DFT results

According to PBEsol, rhombohedral Cd₃ZnS₃Se (R3m) (+1.6% biaxial strain in the (10-10) plane) has a unit-cell parameter c of 10.20 Å, a crystallographic density D_x of 4.922 g/cc, an avg. NN distance r_NN of 2.436 Å, a shortest center-to-vertex distance in the Se coordination polyhedron of 2.470 Å, a longest Se bond length in the first coordination shell of 2.617 Å and a lattice strain Δd/d_0 of the (10-10) planes of -1.673 %.
At the PBEsol level, Mg3Cd2O5 (I4/mmm) (+1.2% biaxial strain in the (100) plane) shows a unit-cell parameter c of 22.50 Å, a crystallographic density D_x of 5.531 g/cc, an avg. NN distance r_NN of 2.171 Å, a shortest center-to-vertex distance in the Mg coordination polyhedron of 2.061 Å, a longest Mg bond length in the first coordination shell of 2.300 Å and a lattice strain Δd/d_0 of the (100) planes of -0.868 %.
At the PBEsol level, RbN2 (I4/mmm) (-1.5% biaxial strain in the (100) plane) shows a unit-cell parameter c of 6.733 Å, a crystallographic density D_x of 3.046 g/cc, an avg. NN distance r_NN of 1.709 Å, a shortest center-to-vertex distance in the N coordination polyhedron of 1.173 Å, a longest N bond length in the first coordination shell of 1.173 Å and a lattice strain Δd/d_0 of the (100) planes of 1.715 %.
According to PBE+D3(BJ), trigonal Re₂Se₃Te (P-3m1) (remark: doubtful) has a unit-cell parameter c of 26.03 Å.
At the PBEsol level, tetragonal strontium zirconium tin oxide Sr₂ZrSnO₆ (I4/m) (-2% biaxial strain in the (110) plane) shows a unit-cell parameter c of 8.079 Å, a crystallographic density D_x of 6.108 g/cc, an avg. NN distance r_NN of 2.139 Å, a shortest center-to-vertex distance in the Sr coordination polyhedron of 2.561 Å, a longest Sr bond length in the first coordination shell of 2.847 Å and a lattice strain Δd/d_0 of the (110) planes of 1.311 %.
According to PBE+D3(BJ), tetragonal LiOH (P4/nmm) (remark: doubtful) has a unit-cell parameter c of 4.063 Å. In experiments on it, a = 3.56, c = 4.34 Å (tetragonal).
At the PBEsol level, alpha-Rh₂O₃ (+0.5% biaxial strain in the (10-10) plane) shows a unit-cell parameter c of 13.97 Å, a crystallographic density D_x of 7.920 g/cc, an avg. NN distance r_NN of 2.034 Å, a shortest center-to-vertex distance in the O coordination polyhedron of 2.034 Å, a longest O bond length in the first coordination shell of 2.075 Å and a lattice strain Δd/d_0 of the (10-10) planes of -0.549 %. As measured, unstrained Rh2O3 (I, corundum, R-3c) has c = 13.853 Å (298 K). As measured, unstrained Rh2O3 (rhombohedral, R-3c) has a density of 8.2 g/cm³.
At the PBE level, orthorhombic lead zirconium titanium oxide Pb₂ZrTiO₆ (Pmm2) (remark: doubtful) shows a unit-cell parameter c of 4.452 Å.
At the r2SCAN level, Ru (-1.5% biaxial strain in the (10-10) plane) shows a unit-cell parameter c of 4.200 Å, a crystallographic density D_x of 12.65 g/cc, an avg. NN distance r_NN of 2.612 Å, a shortest center-to-vertex distance in the Ru coordination polyhedron of 2.612 Å, a longest Ru bond length in the first coordination shell of 2.718 Å and a lattice strain Δd/d_0 of the (10-10) planes of 0.963 %. Measurements on unstrained Ru (hexagonal, P63/mmc) find a = 2.71, c = 4.28 Å and a density of 12.45 g/cm³.
According to r2SCAN, rhombohedral zirconium niobium nitride ZrNb₅N₆ (R32) (+4.5% biaxial strain in the (10-10) plane) has a unit-cell parameter c of 17.45 Å, a crystallographic density D_x of 7.652 g/cc, an avg. NN distance r_NN of 2.236 Å, a shortest center-to-vertex distance in the Nb coordination polyhedron of 2.216 Å, a longest Nb bond length in the first coordination shell of 2.331 Å and a lattice strain Δd/d_0 of the (10-10) planes of -2.470 %.
According to PBEsol, rhombohedral yttrium scandium nitride Y₂Sc₃N₅ (R-3m) (-2.25% biaxial strain in the (10-10) plane) has a unit-cell parameter c of 39.18 Å, a crystallographic density D_x of 5.294 g/cc, an avg. NN distance r_NN of 2.257 Å, a shortest center-to-vertex distance in the N coordination polyhedron of 2.236 Å, a longest N bond length in the first coordination shell of 2.364 Å and a lattice strain Δd/d_0 of the (10-10) planes of 1.217 %.
According to PBEsol, tetragonal TaNbRu₂ intermetallic (P4/mmm) (+1.5% biaxial strain in the (100) plane) has a unit-cell parameter c of 6.932 Å, a crystallographic density D_x of 12.46 g/cc, an avg. NN distance r_NN of 2.714 Å, a shortest center-to-vertex distance in the Nb coordination polyhedron of 2.837 Å, a longest Nb bond length in the first coordination shell of 3.065 Å and a lattice strain Δd/d_0 of the (100) planes of -1.188 %.